First-principles data

Task: estimate the HSE result for a neutral niobium monovacancy (v<sub>Nb</sub>) in Nb-V compound NbV<sub>2</sub> (space group Fd-3m) (niobium-rich, 24 atoms/cell) (remark: doubtful: it includes the strain energy of another functional's geometry).
Answer: E<sub>form</sub> 5.81 eV